Task: estimate the DFT-r2SCAN result for Au substituting for Si in ilmenite-type ZnSiO3 [R-3] (1 in 8).
Answer: lattice constant a 4.821 Å, lattice constant c 13.82 Å, mean distance from the doped site to its 6 nearest neighbours 2.061 Å and change in volume per atom 3.683 %

Task: estimate the DFT-r2SCAN result for V substituting for Mo in Na2MoO4 [Fddd] (1 in 4).
Answer: lattice constant a 6.348 Å, lattice constant b 10.28 Å, lattice constant c 12.63 Å, mean distance from the doped site to its 4 nearest neighbours 1.709 Å and change in volume per atom -1.326 %

Q: What does r2SCAN+D3(BJ) give for Ta substituting for Zr (next to 1 S and 5 Se) in Hf2Zr2S3Se5 [Pm] (1 in 4)?
A: The lattice constant a is 6.374 Å, the lattice constant b is 3.680 Å, the lattice constant c is 12.18 Å, the mean distance from the doped site to its 6 nearest neighbours is 2.584 Å and the change in volume per atom is -2.183 %.

Task: estimate the DFT-PBEsol result for SrYAgIn intermetallic [I-4m2, no. 119].
Answer: lattice constant a 5.346 Å, lattice constant c 7.542 Å, density 6.152 g/cm³, mean distance to the nearest neighbour 3.271 Å and mean distance from Sr to its 8 nearest neighbours 3.271 Å

Task: estimate the DFT-r2SCAN result for Al at the Zn position in Be2ZnTe3 (beryllium zinc telluride) [Cc, no. 9] (1 of 6 replaced).
Answer: lattice constant a 7.124 Å, lattice constant b 12.41 Å, lattice constant c 7.058 Å, mean distance from the doped site to its 4 nearest neighbours 2.667 Å and change in volume per atom 0.210 %

Q: What does r2SCAN+rVV10 give for Re substituting for Bi in rhombohedral Bi2Se3 [R-3m] (1 in 14)?
A: The lattice constant a is 4.126 Å, the lattice constant c is 29.00 Å, the mean distance from the doped site to its 6 nearest neighbours is 2.583 Å and the change in volume per atom is -1.844 %.

Q: What does DFT-r2SCAN give for Mg at the Zn position in Ir3ZnGa2 intermetallic [P4/mmm, no. 123] (1 of 4 replaced)?
A: The lattice constant a is 3.022 Å, the lattice constant c is 9.050 Å, the mean distance from the doped site to its 8 nearest neighbours is 2.665 Å and the change in volume per atom is 0.613 %.

Task: estimate the DFT-PBEsol result for As at the O position (site 1 of 4) in La2TaNbO8 (lanthanum tantalum niobium oxide) [C2, no. 5] (1 of 16 replaced).
Answer: lattice constant a 7.386 Å, lattice constant b 11.72 Å, lattice constant c 5.171 Å, mean distance from the doped site to its nearest neighbour 2.532 Å and change in volume per atom 8.356 %

Task: estimate the DFT-r2SCAN result for MgPtPdAg intermetallic [Pmmm, no. 47].
Answer: lattice constant a 3.850 Å, lattice constant b 4.013 Å and lattice constant c 4.084 Å

Q: What does DFT-HSE06 give for SrZn2P2 (strontium zinc phosphide) [I4/mmm, no. 139]?
A: The lattice constant a is 3.946 Å, the lattice constant c is 13.00 Å, the density is 4.599 g/cm³, the mean distance to the nearest neighbour is 2.639 Å and the shortest distance between two atoms is 2.474 Å.

Q: What does DFT-r2SCAN give for Ge at the Sn position in CaPd4In2Sn intermetallic [R-3m, no. 166] (14.3% Ge doping)?
A: The lattice constant a is 4.698 Å, the lattice constant c is 23.10 Å, the mean distance from the doped site to its 8 nearest neighbours is 2.636 Å and the change in volume per atom is -0.278 %.

Task: estimate the DFT-HSE06 result for Pb4S2SeTe [C2, no. 5].
Answer: lattice constant a 8.757 Å, lattice constant b 8.990 Å and lattice constant c 7.520 Å

Q: What does DFT-r2SCAN give for Y2ZrIr3 intermetallic [P63/mmc, no. 194]?
A: The lattice constant a is 5.706 Å, the lattice constant c is 8.263 Å, the density is 12.05 g/cm³, the mean distance to the nearest neighbour is 2.802 Å and the shortest distance between two atoms is 2.695 Å.

Task: estimate the DFT-r2SCAN result for InCuSiSe4 [I-4, no. 82].
Answer: lattice constant a 5.834 Å and lattice constant c 10.37 Å

Task: estimate the r2SCAN+rVV10 result for vanadium at the W position in MoWSe2Te2 [P-3m1, no. 164] (1 of 6 replaced).
Answer: lattice constant a 3.419 Å, lattice constant c 27.22 Å, mean distance from the doped site to its 6 nearest neighbours 2.513 Å and change in volume per atom -0.336 %

Q: What does DFT-r2SCAN give for Zn at the Al position in ScFe2Al4 intermetallic [I4/mmm, no. 139] (1 of 16 replaced)?
A: The lattice constant a is 6.443 Å, the lattice constant c is 5.000 Å, the mean distance from the doped site to its 9 nearest neighbours is 2.639 Å and the change in volume per atom is 0.019 %.